Relaxed structures from a DFT study of these cases:
- a 2-atom Mn cluster on Ru(0001), with a full layer of H in fcc hollows
- a single Mn adatom on Ru(0001), with a full layer of H in fcc hollows
- a 3-atom Mn cluster on Ru(0001), with a full layer of H in fcc hollows
- a 4-atom Mn cluster on Ru(0001), with a full layer of H in fcc hollows
- a 5-atom Mn cluster on Ru(0001), with a full layer of H in fcc hollows
- a 6-atom Mn cluster on Ru(0001), with a full layer of H in fcc hollows

They can include metastable forms and reference structures, such as a clean host or a free molecule. Learned potentials proposed many of the starting structures, and made any amorphous part.

A slab (H16MnRu64, net moment 3.9 μB), relaxed in r2SCAN+rVV10 with the first 32 atoms held:
81
Lattice="10.788 0 0 -5.394 9.3427 0 0 0 25.9" pbc="T T F"
Ru -0.002 1.559 2
Ru 2.695 1.559 2
Ru 5.392 1.559 2
Ru 8.089 1.559 2
Ru -1.35 3.894 2
Ru 1.347 3.894 2
Ru 4.044 3.894 2
Ru 6.741 3.894 2
Ru -2.699 6.23 2
Ru -0.002 6.23 2
Ru 2.695 6.23 2
Ru 5.392 6.23 2
Ru -4.047 8.566 2
Ru -1.35 8.566 2
Ru 1.347 8.566 2
Ru 4.044 8.566 2
Ru 1.347 0.78 4.126
Ru 4.044 0.78 4.126
Ru 6.741 0.78 4.126
Ru 9.438 0.78 4.126
Ru -0.002 3.116 4.126
Ru 2.695 3.116 4.126
Ru 5.392 3.116 4.126
Ru 8.089 3.116 4.126
Ru -1.35 5.452 4.126
Ru 1.347 5.452 4.126
Ru 4.044 5.452 4.126
Ru 6.741 5.452 4.126
Ru -2.699 7.787 4.126
Ru -0.002 7.787 4.126
Ru 2.695 7.787 4.126
Ru 5.392 7.787 4.126
Ru -0.003 1.558 6.23
Ru 2.696 1.559 6.225
Ru 5.391 1.559 6.225
Ru 8.09 1.558 6.23
Ru -1.351 3.893 6.231
Ru 1.344 3.896 6.235
Ru 4.043 3.894 6.225
Ru 6.743 3.896 6.234
Ru -2.7 6.231 6.232
Ru -0.001 6.231 6.232
Ru 2.696 6.232 6.23
Ru 5.392 6.232 6.23
Ru -4.049 8.566 6.23
Ru -1.35 8.563 6.234
Ru 1.348 8.566 6.23
Ru 4.044 8.566 6.224
Ru 1.374 0.796 8.332
Ru 4.044 0.781 8.337
Ru 6.714 0.796 8.332
Ru -0.001 3.125 8.343
Ru 2.696 3.115 8.337
Ru 5.392 3.115 8.337
Ru 8.089 3.125 8.343
Ru 1.339 5.447 8.343
Ru 4.044 5.42 8.332
Ru 6.749 5.447 8.343
Ru -1.35 5.452 8.34
Ru -2.691 7.783 8.343
Ru -0.009 7.783 8.343
Ru 9.438 0.819 8.374
Ru 2.662 7.768 8.374
Ru 5.426 7.768 8.374
H 0.082 0.049 9.397
H 2.702 0.01 9.378
H 5.386 0.01 9.378
H 8.007 0.05 9.397
H 1.358 2.339 9.378
H 4.044 2.337 9.371
H 6.73 2.339 9.378
H 9.437 2.331 9.405
H 0.001 4.671 9.383
H 2.7 4.663 9.378
H 5.389 4.663 9.378
H 8.087 4.671 9.384
H 4.046 6.913 9.397
H -1.35 7.012 9.383
H 1.352 7.012 9.405
H 6.736 7.012 9.405
Mn 4.044 8.566 10.422

A slab (H16MnRu64, net moment 3.8 μB), relaxed in r2SCAN+rVV10 with the first 32 atoms held:
81
Lattice="10.788 0 0 -5.394 9.3427 0 0 0 25.9" pbc="T T F"
Ru -0.002 1.559 2
Ru 2.695 1.559 2
Ru 5.392 1.559 2
Ru 8.089 1.559 2
Ru -1.35 3.894 2
Ru 1.347 3.894 2
Ru 4.044 3.894 2
Ru 6.741 3.894 2
Ru -2.699 6.23 2
Ru -0.002 6.23 2
Ru 2.695 6.23 2
Ru 5.392 6.23 2
Ru -4.047 8.566 2
Ru -1.35 8.566 2
Ru 1.347 8.566 2
Ru 4.044 8.566 2
Ru 1.347 0.78 4.126
Ru 4.044 0.78 4.126
Ru 6.741 0.78 4.126
Ru 9.438 0.78 4.126
Ru -0.002 3.116 4.126
Ru 2.695 3.116 4.126
Ru 5.392 3.116 4.126
Ru 8.089 3.116 4.126
Ru -1.35 5.452 4.126
Ru 1.347 5.452 4.126
Ru 4.044 5.452 4.126
Ru 6.741 5.452 4.126
Ru -2.699 7.787 4.126
Ru -0.002 7.787 4.126
Ru 2.695 7.787 4.126
Ru 5.392 7.787 4.126
Ru 8.09 1.546 6.211
Ru -0.004 1.566 6.238
Ru 2.694 1.56 6.233
Ru 5.392 1.563 6.234
Ru -1.349 3.894 6.212
Ru 1.34 3.893 6.238
Ru 4.049 3.896 6.237
Ru 6.733 3.9 6.228
Ru -2.707 6.234 6.228
Ru 0.01 6.236 6.212
Ru 2.698 6.226 6.233
Ru 5.398 6.227 6.244
Ru -4.045 8.56 6.237
Ru -1.355 8.564 6.234
Ru 1.344 8.567 6.234
Ru 4.049 8.566 6.232
Ru 1.346 0.786 8.345
Ru 4.046 0.779 8.344
Ru 6.738 0.772 8.334
Ru 9.444 0.756 8.338
Ru 2.689 3.114 8.345
Ru 5.374 3.106 8.339
Ru 8.069 3.085 8.301
Ru -1.333 5.485 8.302
Ru 1.37 5.458 8.337
Ru 4.03 5.451 8.341
Ru -2.699 7.808 8.339
Ru 0.004 7.793 8.334
Ru 2.692 7.79 8.338
Ru 5.386 7.8 8.341
Ru -0.014 3.123 8.378
Ru 6.783 5.427 8.503
H -0.003 0.01 9.387
H 2.696 0.004 9.382
H 1.328 2.348 9.39
H 4.042 2.336 9.383
H 6.772 2.365 9.38
H 9.382 2.358 9.406
H -0.048 4.71 9.406
H 2.688 4.67 9.387
H 5.363 4.696 9.366
H -1.359 6.968 9.381
H 1.351 7.011 9.38
H 4.051 7.005 9.376
H 6.706 7.022 9.366
H 0.005 9.34 9.378
H 2.695 9.34 9.38
H 7.054 5.271 10.165
Mn -2.129 4.341 10.355

A slab (H16MnRu64, net moment 3.8 μB), relaxed in RPBE with the first 32 atoms held:
81
Lattice="10.788 0 0 -5.394 9.3427 0 0 0 25.9" pbc="T T F"
Ru -0.002 1.559 2
Ru 2.695 1.559 2
Ru 5.392 1.559 2
Ru 8.089 1.559 2
Ru -1.35 3.894 2
Ru 1.347 3.894 2
Ru 4.044 3.894 2
Ru 6.741 3.894 2
Ru -2.699 6.23 2
Ru -0.002 6.23 2
Ru 2.695 6.23 2
Ru 5.392 6.23 2
Ru -4.047 8.566 2
Ru -1.35 8.566 2
Ru 1.347 8.566 2
Ru 4.044 8.566 2
Ru 1.347 0.78 4.126
Ru 4.044 0.78 4.126
Ru 6.741 0.78 4.126
Ru 9.438 0.78 4.126
Ru -0.002 3.116 4.126
Ru 2.695 3.116 4.126
Ru 5.392 3.116 4.126
Ru 8.089 3.116 4.126
Ru -1.35 5.452 4.126
Ru 1.347 5.452 4.126
Ru 4.044 5.452 4.126
Ru 6.741 5.452 4.126
Ru -2.699 7.787 4.126
Ru -0.002 7.787 4.126
Ru 2.695 7.787 4.126
Ru 5.392 7.787 4.126
Ru -0.004 1.557 6.278
Ru 2.695 1.559 6.272
Ru 5.392 1.559 6.272
Ru 8.092 1.557 6.278
Ru -1.35 3.893 6.278
Ru 1.345 3.896 6.283
Ru 4.044 3.894 6.272
Ru 6.743 3.896 6.283
Ru -2.7 6.231 6.279
Ru -0.001 6.231 6.279
Ru 2.696 6.234 6.278
Ru 5.392 6.234 6.278
Ru -4.051 8.565 6.278
Ru -1.35 8.563 6.283
Ru 1.35 8.565 6.278
Ru 4.044 8.566 6.269
Ru 1.369 0.793 8.425
Ru 4.044 0.781 8.431
Ru 6.718 0.793 8.425
Ru -0.002 3.124 8.435
Ru 2.696 3.115 8.431
Ru 5.391 3.115 8.431
Ru 8.09 3.124 8.435
Ru 1.339 5.448 8.435
Ru 4.044 5.426 8.425
Ru 6.748 5.448 8.435
Ru -1.35 5.452 8.433
Ru -2.692 7.783 8.435
Ru -0.009 7.783 8.435
Ru 9.438 0.813 8.479
Ru 2.667 7.771 8.479
Ru 5.42 7.771 8.479
H 2.702 0.011 9.488
H 5.386 0.011 9.488
H 0.089 0.054 9.537
H 7.998 0.055 9.537
H 1.358 2.338 9.488
H 4.044 2.337 9.485
H 6.729 2.338 9.488
H 9.438 2.333 9.517
H 0.001 4.671 9.494
H 2.7 4.663 9.488
H 5.388 4.663 9.488
H 8.086 4.671 9.494
H 4.045 6.904 9.537
H -1.35 7.012 9.494
H 1.35 7.011 9.517
H 6.737 7.011 9.517
Mn 4.043 8.566 10.545

A slab (H16MnRu64, net moment 3.7 μB), relaxed in PBEsol with the first 32 atoms held:
81
Lattice="10.788 0 0 -5.394 9.3427 0 0 0 25.9" pbc="T T F"
Ru -0.002 1.559 2
Ru 2.695 1.559 2
Ru 5.392 1.559 2
Ru 8.089 1.559 2
Ru -1.35 3.894 2
Ru 1.347 3.894 2
Ru 4.044 3.894 2
Ru 6.741 3.894 2
Ru -2.699 6.23 2
Ru -0.002 6.23 2
Ru 2.695 6.23 2
Ru 5.392 6.23 2
Ru -4.047 8.566 2
Ru -1.35 8.566 2
Ru 1.347 8.566 2
Ru 4.044 8.566 2
Ru 1.347 0.78 4.126
Ru 4.044 0.78 4.126
Ru 6.741 0.78 4.126
Ru 9.438 0.78 4.126
Ru -0.002 3.116 4.126
Ru 2.695 3.116 4.126
Ru 5.392 3.116 4.126
Ru 8.089 3.116 4.126
Ru -1.35 5.452 4.126
Ru 1.347 5.452 4.126
Ru 4.044 5.452 4.126
Ru 6.741 5.452 4.126
Ru -2.699 7.787 4.126
Ru -0.002 7.787 4.126
Ru 2.695 7.787 4.126
Ru 5.392 7.787 4.126
Ru -0.003 1.558 6.223
Ru 2.696 1.559 6.217
Ru 5.392 1.559 6.217
Ru 8.091 1.558 6.223
Ru -1.35 3.894 6.223
Ru 1.345 3.896 6.226
Ru 4.044 3.894 6.217
Ru 6.743 3.896 6.226
Ru -2.699 6.231 6.224
Ru -0.001 6.231 6.223
Ru 2.696 6.232 6.223
Ru 5.392 6.232 6.223
Ru -4.049 8.565 6.223
Ru -1.35 8.563 6.226
Ru 1.348 8.565 6.223
Ru 4.044 8.566 6.216
Ru 1.372 0.795 8.321
Ru 4.044 0.781 8.324
Ru 6.715 0.795 8.321
Ru -0.002 3.125 8.33
Ru 2.696 3.115 8.324
Ru 5.391 3.115 8.323
Ru 8.09 3.125 8.33
Ru 1.339 5.447 8.33
Ru 4.044 5.422 8.321
Ru 6.749 5.447 8.33
Ru -1.35 5.452 8.327
Ru -2.691 7.783 8.33
Ru -0.009 7.783 8.33
Ru 9.438 0.819 8.362
Ru 2.662 7.768 8.362
Ru 5.425 7.768 8.362
H 2.703 0.009 9.364
H 5.385 0.009 9.364
H 0.091 0.055 9.407
H 7.996 0.056 9.407
H -1.35 2.34 9.39
H 1.357 2.34 9.364
H 4.044 2.337 9.357
H 6.731 2.34 9.364
H 0.001 4.671 9.369
H 2.698 4.663 9.364
H 5.39 4.663 9.364
H 8.087 4.671 9.369
H 4.044 6.901 9.407
H -4.045 7.008 9.39
H -1.35 7.012 9.369
H 1.345 7.008 9.39
Mn 4.043 8.566 10.315

A slab (H16Mn2Ru64), relaxed in r2SCAN+rVV10 with the first 32 atoms held:
82
Lattice="10.788 0 0 -5.394 9.3427 0 0 0 25.9" pbc="T T F"
Ru -0.002 1.559 2
Ru 2.695 1.559 2
Ru 5.392 1.559 2
Ru 8.089 1.559 2
Ru -1.35 3.894 2
Ru 1.347 3.894 2
Ru 4.044 3.894 2
Ru 6.741 3.894 2
Ru -2.699 6.23 2
Ru -0.002 6.23 2
Ru 2.695 6.23 2
Ru 5.392 6.23 2
Ru -4.047 8.566 2
Ru -1.35 8.566 2
Ru 1.347 8.566 2
Ru 4.044 8.566 2
Ru 1.347 0.78 4.126
Ru 4.044 0.78 4.126
Ru 6.741 0.78 4.126
Ru 9.438 0.78 4.126
Ru -0.002 3.116 4.126
Ru 2.695 3.116 4.126
Ru 5.392 3.116 4.126
Ru 8.089 3.116 4.126
Ru -1.35 5.452 4.126
Ru 1.347 5.452 4.126
Ru 4.044 5.452 4.126
Ru 6.741 5.452 4.126
Ru -2.699 7.787 4.126
Ru -0.002 7.787 4.126
Ru 2.695 7.787 4.126
Ru 5.392 7.787 4.126
Ru 0.002 1.559 6.229
Ru 2.697 1.559 6.227
Ru 5.39 1.559 6.228
Ru 8.085 1.559 6.229
Ru -1.35 3.894 6.227
Ru 1.349 3.891 6.23
Ru 4.043 3.89 6.232
Ru 6.738 3.891 6.23
Ru -2.699 6.23 6.224
Ru -0.001 6.23 6.224
Ru 2.696 6.229 6.234
Ru 5.391 6.229 6.234
Ru -4.046 8.567 6.23
Ru -1.35 8.566 6.23
Ru 1.345 8.566 6.23
Ru 4.043 8.569 6.229
Ru 9.438 0.776 8.339
Ru -0.022 3.125 8.333
Ru 8.11 3.125 8.332
Ru -1.35 5.455 8.334
Ru 1.343 5.463 8.335
Ru 4.045 5.482 8.334
Ru 6.745 5.463 8.335
Ru -2.703 7.756 8.334
Ru 0.003 7.756 8.334
Ru 2.701 7.785 8.34
Ru 5.387 7.785 8.339
Ru 4.044 0.746 8.366
Ru 1.319 0.766 8.374
Ru 6.77 0.766 8.374
Ru 2.704 3.141 8.392
Ru 5.384 3.141 8.392
H 0.007 0.01 9.4
H 8.082 0.01 9.401
H -1.35 2.351 9.382
H 1.276 2.359 9.412
H 6.812 2.357 9.411
H -2.693 4.673 9.371
H -0.007 4.673 9.372
H 2.649 4.689 9.379
H 5.438 4.69 9.38
H -1.35 6.999 9.384
H 1.345 6.998 9.383
H 4.044 7.012 9.388
H 6.744 6.998 9.383
H -2.765 9.268 9.405
H 0.064 9.269 9.403
H 4.044 2.998 9.642
Mn 2.739 1.599 10.482
Mn 5.35 1.6 10.484

A slab (H16Mn2Ru64), relaxed in r2SCAN+rVV10 with the first 32 atoms held:
82
Lattice="10.788 0 0 -5.394 9.3427 0 0 0 25.9" pbc="T T F"
Ru -0.002 1.559 2
Ru 2.695 1.559 2
Ru 5.392 1.559 2
Ru 8.089 1.559 2
Ru -1.35 3.894 2
Ru 1.347 3.894 2
Ru 4.044 3.894 2
Ru 6.741 3.894 2
Ru -2.699 6.23 2
Ru -0.002 6.23 2
Ru 2.695 6.23 2
Ru 5.392 6.23 2
Ru -4.047 8.566 2
Ru -1.35 8.566 2
Ru 1.347 8.566 2
Ru 4.044 8.566 2
Ru 1.347 0.78 4.126
Ru 4.044 0.78 4.126
Ru 6.741 0.78 4.126
Ru 9.438 0.78 4.126
Ru -0.002 3.116 4.126
Ru 2.695 3.116 4.126
Ru 5.392 3.116 4.126
Ru 8.089 3.116 4.126
Ru -1.35 5.452 4.126
Ru 1.347 5.452 4.126
Ru 4.044 5.452 4.126
Ru 6.741 5.452 4.126
Ru -2.699 7.787 4.126
Ru -0.002 7.787 4.126
Ru 2.695 7.787 4.126
Ru 5.392 7.787 4.126
Ru 0 1.555 6.23
Ru 2.695 1.554 6.231
Ru 5.39 1.555 6.23
Ru 8.089 1.558 6.227
Ru -1.35 3.894 6.223
Ru 1.347 3.893 6.233
Ru 4.043 3.893 6.234
Ru 6.74 3.894 6.223
Ru -2.699 6.231 6.23
Ru -0.003 6.231 6.229
Ru 2.695 6.233 6.229
Ru 5.393 6.231 6.229
Ru -4.046 8.566 6.226
Ru -1.353 8.566 6.227
Ru 1.342 8.566 6.228
Ru 4.048 8.566 6.228
Ru 6.76 0.79 8.333
Ru 9.417 0.79 8.333
Ru -0.006 3.128 8.336
Ru 2.695 3.147 8.335
Ru 5.396 3.128 8.336
Ru 8.089 3.12 8.335
Ru -1.346 5.421 8.335
Ru 1.352 5.45 8.34
Ru 4.037 5.45 8.34
Ru 6.735 5.421 8.335
Ru 2.694 7.784 8.339
Ru 1.354 0.804 8.394
Ru 4.034 0.804 8.393
Ru -2.699 7.755 8.367
Ru 0.026 7.775 8.375
Ru 5.364 7.775 8.375
H 5.46 0.022 9.413
H 8.088 0.016 9.383
H 10.717 0.023 9.413
H 6.746 2.338 9.372
H 9.431 2.338 9.372
H 1.299 2.353 9.38
H 4.089 2.353 9.38
H -0.004 4.662 9.384
H 2.694 4.677 9.389
H 5.394 4.663 9.383
H 8.088 4.664 9.385
H -1.283 6.934 9.405
H 6.672 6.933 9.405
H 1.337 7.018 9.401
H 4.052 7.018 9.401
H 2.694 0.67 9.64
Mn -4.004 8.606 10.488
Mn -1.394 8.607 10.489

A slab (H16Mn2Ru64, net moment 0.9 μB), relaxed in r2SCAN+rVV10 with the first 32 atoms held:
82
Lattice="10.788 0 0 -5.394 9.3427 0 0 0 25.9" pbc="T T F"
Ru -0.002 1.559 2
Ru 2.695 1.559 2
Ru 5.392 1.559 2
Ru 8.089 1.559 2
Ru -1.35 3.894 2
Ru 1.347 3.894 2
Ru 4.044 3.894 2
Ru 6.741 3.894 2
Ru -2.699 6.23 2
Ru -0.002 6.23 2
Ru 2.695 6.23 2
Ru 5.392 6.23 2
Ru -4.047 8.566 2
Ru -1.35 8.566 2
Ru 1.347 8.566 2
Ru 4.044 8.566 2
Ru 1.347 0.78 4.126
Ru 4.044 0.78 4.126
Ru 6.741 0.78 4.126
Ru 9.438 0.78 4.126
Ru -0.002 3.116 4.126
Ru 2.695 3.116 4.126
Ru 5.392 3.116 4.126
Ru 8.089 3.116 4.126
Ru -1.35 5.452 4.126
Ru 1.347 5.452 4.126
Ru 4.044 5.452 4.126
Ru 6.741 5.452 4.126
Ru -2.699 7.787 4.126
Ru -0.002 7.787 4.126
Ru 2.695 7.787 4.126
Ru 5.392 7.787 4.126
Ru -0.002 1.556 6.236
Ru 2.696 1.559 6.227
Ru 5.392 1.559 6.221
Ru 8.088 1.559 6.228
Ru -1.35 3.895 6.228
Ru 1.345 3.895 6.228
Ru 4.043 3.894 6.227
Ru 6.74 3.894 6.227
Ru -2.702 6.232 6.236
Ru -0.002 6.23 6.228
Ru 2.697 6.232 6.236
Ru 5.392 6.23 6.232
Ru -4.047 8.567 6.232
Ru -1.35 8.567 6.227
Ru 1.345 8.567 6.228
Ru 4.042 8.566 6.232
Ru 1.341 0.776 8.344
Ru 9.442 0.777 8.344
Ru -0.003 3.118 8.34
Ru 2.67 3.131 8.334
Ru 8.113 3.131 8.334
Ru -1.35 5.452 8.34
Ru 1.345 5.452 8.34
Ru 4.044 5.458 8.344
Ru 6.739 5.458 8.344
Ru -2.706 7.785 8.344
Ru -0.003 7.76 8.334
Ru 2.7 7.786 8.344
Ru 5.391 7.788 8.341
Ru 4.02 0.767 8.367
Ru 6.763 0.767 8.368
Ru 5.392 3.143 8.366
H -0.002 0.007 9.383
H 2.709 0.011 9.402
H 8.075 0.01 9.402
H -1.344 2.344 9.38
H 1.34 2.345 9.38
H 3.991 2.367 9.394
H 6.791 2.366 9.396
H -2.69 4.676 9.38
H -0.002 4.673 9.376
H 2.685 4.675 9.38
H 5.391 4.657 9.402
H -4.044 7.007 9.382
H -1.349 7 9.38
H 1.344 7 9.38
H 4.039 7.007 9.383
H -0.003 9.287 9.397
Mn 5.388 1.562 10.473
Mn 5.337 1.648 12.99

A slab (H16Mn2Ru64), relaxed in r2SCAN+rVV10 with the first 32 atoms held:
82
Lattice="10.788 0 0 -5.394 9.3427 0 0 0 25.9" pbc="T T F"
Ru -0.002 1.559 2
Ru 2.695 1.559 2
Ru 5.392 1.559 2
Ru 8.089 1.559 2
Ru -1.35 3.894 2
Ru 1.347 3.894 2
Ru 4.044 3.894 2
Ru 6.741 3.894 2
Ru -2.699 6.23 2
Ru -0.002 6.23 2
Ru 2.695 6.23 2
Ru 5.392 6.23 2
Ru -4.047 8.566 2
Ru -1.35 8.566 2
Ru 1.347 8.566 2
Ru 4.044 8.566 2
Ru 1.347 0.78 4.126
Ru 4.044 0.78 4.126
Ru 6.741 0.78 4.126
Ru 9.438 0.78 4.126
Ru -0.002 3.116 4.126
Ru 2.695 3.116 4.126
Ru 5.392 3.116 4.126
Ru 8.089 3.116 4.126
Ru -1.35 5.452 4.126
Ru 1.347 5.452 4.126
Ru 4.044 5.452 4.126
Ru 6.741 5.452 4.126
Ru -2.699 7.787 4.126
Ru -0.002 7.787 4.126
Ru 2.695 7.787 4.126
Ru 5.392 7.787 4.126
Ru 0 1.561 6.237
Ru 2.692 1.561 6.237
Ru 5.39 1.56 6.237
Ru 8.091 1.561 6.236
Ru -1.351 3.897 6.232
Ru 1.346 3.898 6.234
Ru 4.043 3.897 6.232
Ru 6.74 3.893 6.218
Ru -2.701 6.228 6.227
Ru -0.003 6.228 6.23
Ru 2.695 6.229 6.229
Ru 5.394 6.229 6.227
Ru -4.048 8.566 6.228
Ru -1.348 8.567 6.219
Ru 1.346 8.568 6.233
Ru 4.04 8.567 6.22
Ru 1.346 0.776 8.349
Ru 4.045 0.782 8.339
Ru 6.74 0.785 8.342
Ru 9.436 0.782 8.339
Ru 0.005 3.116 8.345
Ru 2.686 3.117 8.345
Ru 5.391 3.092 8.337
Ru 8.088 3.093 8.338
Ru 1.346 5.441 8.348
Ru -2.706 7.818 8.336
Ru 0.02 7.808 8.33
Ru 2.672 7.808 8.331
Ru 5.399 7.817 8.338
Ru 4.032 5.449 8.384
Ru 6.74 5.441 8.354
Ru -1.342 5.45 8.387
H 5.396 0.001 9.383
H 8.085 0.001 9.383
H 1.346 2.329 9.383
H 4.043 2.328 9.377
H 6.74 2.336 9.391
H 9.436 2.328 9.378
H -2.666 4.643 9.421
H 5.36 4.644 9.418
H -0.017 4.688 9.404
H 2.711 4.689 9.405
H -1.298 7.032 9.405
H 1.346 7.022 9.378
H 3.99 7.032 9.404
H -2.711 9.306 9.402
H 5.402 9.306 9.403
Mn 5.443 6.349 10.468
Mn -2.76 6.355 10.467
H 6.737 6.483 11.699

A slab (H16Mn2Ru64), relaxed in RPBE with the first 32 atoms held:
82
Lattice="10.788 0 0 -5.394 9.3427 0 0 0 25.9" pbc="T T F"
Ru -0.002 1.559 2
Ru 2.695 1.559 2
Ru 5.392 1.559 2
Ru 8.089 1.559 2
Ru -1.35 3.894 2
Ru 1.347 3.894 2
Ru 4.044 3.894 2
Ru 6.741 3.894 2
Ru -2.699 6.23 2
Ru -0.002 6.23 2
Ru 2.695 6.23 2
Ru 5.392 6.23 2
Ru -4.047 8.566 2
Ru -1.35 8.566 2
Ru 1.347 8.566 2
Ru 4.044 8.566 2
Ru 1.347 0.78 4.126
Ru 4.044 0.78 4.126
Ru 6.741 0.78 4.126
Ru 9.438 0.78 4.126
Ru -0.002 3.116 4.126
Ru 2.695 3.116 4.126
Ru 5.392 3.116 4.126
Ru 8.089 3.116 4.126
Ru -1.35 5.452 4.126
Ru 1.347 5.452 4.126
Ru 4.044 5.452 4.126
Ru 6.741 5.452 4.126
Ru -2.699 7.787 4.126
Ru -0.002 7.787 4.126
Ru 2.695 7.787 4.126
Ru 5.392 7.787 4.126
Ru 0.002 1.555 6.28
Ru 2.695 1.554 6.281
Ru 5.388 1.555 6.28
Ru 8.089 1.557 6.276
Ru -1.349 3.895 6.271
Ru 1.347 3.894 6.282
Ru 4.043 3.894 6.282
Ru 6.74 3.895 6.271
Ru -2.699 6.232 6.277
Ru -0.003 6.233 6.277
Ru 2.695 6.233 6.276
Ru 5.394 6.233 6.277
Ru -4.045 8.566 6.274
Ru -1.353 8.566 6.274
Ru 1.342 8.565 6.278
Ru 4.049 8.565 6.278
Ru 6.757 0.788 8.426
Ru 9.422 0.788 8.426
Ru -0.004 3.127 8.426
Ru 2.695 3.146 8.424
Ru 5.395 3.127 8.426
Ru 8.089 3.119 8.425
Ru -1.345 5.426 8.425
Ru 6.736 5.426 8.425
Ru 1.351 5.451 8.431
Ru 4.04 5.451 8.431
Ru 2.695 7.783 8.429
Ru 1.354 0.803 8.5
Ru 4.037 0.803 8.5
Ru -2.699 7.755 8.472
Ru 0.022 7.778 8.48
Ru 5.369 7.778 8.48
H 8.089 0.016 9.489
H 6.747 2.338 9.48
H 9.432 2.338 9.48
H 1.3 2.361 9.495
H 4.091 2.361 9.495
H -0.004 4.663 9.49
H 2.695 4.678 9.495
H 5.396 4.663 9.49
H 8.09 4.663 9.49
H -1.281 6.924 9.546
H 6.672 6.924 9.546
H 1.343 7.015 9.51
H 4.048 7.016 9.51
H 5.471 0.025 9.553
H 10.708 0.026 9.553
H 2.695 0.689 9.796
Mn -3.973 8.611 10.586
Mn -1.425 8.611 10.586

A slab (H16Mn2Ru64), relaxed in PBEsol with the first 32 atoms held:
82
Lattice="10.788 0 0 -5.394 9.3427 0 0 0 25.9" pbc="T T F"
Ru -0.002 1.559 2
Ru 2.695 1.559 2
Ru 5.392 1.559 2
Ru 8.089 1.559 2
Ru -1.35 3.894 2
Ru 1.347 3.894 2
Ru 4.044 3.894 2
Ru 6.741 3.894 2
Ru -2.699 6.23 2
Ru -0.002 6.23 2
Ru 2.695 6.23 2
Ru 5.392 6.23 2
Ru -4.047 8.566 2
Ru -1.35 8.566 2
Ru 1.347 8.566 2
Ru 4.044 8.566 2
Ru 1.347 0.78 4.126
Ru 4.044 0.78 4.126
Ru 6.741 0.78 4.126
Ru 9.438 0.78 4.126
Ru -0.002 3.116 4.126
Ru 2.695 3.116 4.126
Ru 5.392 3.116 4.126
Ru 8.089 3.116 4.126
Ru -1.35 5.452 4.126
Ru 1.347 5.452 4.126
Ru 4.044 5.452 4.126
Ru 6.741 5.452 4.126
Ru -2.699 7.787 4.126
Ru -0.002 7.787 4.126
Ru 2.695 7.787 4.126
Ru 5.392 7.787 4.126
Ru 0 1.556 6.225
Ru 2.695 1.557 6.223
Ru 5.391 1.556 6.226
Ru 8.089 1.559 6.219
Ru -1.349 3.894 6.218
Ru 1.347 3.895 6.225
Ru 4.043 3.895 6.225
Ru 6.739 3.894 6.218
Ru -2.699 6.225 6.214
Ru -0.003 6.234 6.223
Ru 2.695 6.233 6.221
Ru 5.394 6.233 6.223
Ru -4.045 8.566 6.219
Ru -1.352 8.566 6.219
Ru 1.343 8.566 6.225
Ru 4.048 8.566 6.225
Ru 6.759 0.789 8.323
Ru 9.42 0.789 8.323
Ru -0.003 3.126 8.323
Ru 2.695 3.15 8.323
Ru 5.393 3.126 8.323
Ru 8.089 3.122 8.321
Ru -1.347 5.425 8.322
Ru 6.737 5.425 8.322
Ru 1.351 5.453 8.325
Ru 4.04 5.453 8.325
Ru -2.699 7.735 8.345
Ru 2.695 7.784 8.328
Ru 1.353 0.821 8.379
Ru 4.037 0.821 8.379
Ru 0.026 7.778 8.367
Ru 5.365 7.778 8.367
H 5.471 0.027 9.421
H 8.089 0.013 9.368
H 10.707 0.027 9.421
H 6.747 2.341 9.357
H 9.432 2.341 9.357
H 1.313 2.37 9.376
H 4.078 2.37 9.376
H -0.005 4.666 9.366
H 2.695 4.679 9.372
H 5.396 4.666 9.366
H 8.089 4.662 9.372
H -1.267 6.927 9.434
H 6.657 6.927 9.434
H 1.349 7.012 9.385
H 4.042 7.012 9.385
H 2.695 0.67 9.729
Mn -3.925 8.622 10.326
Mn -1.472 8.622 10.326
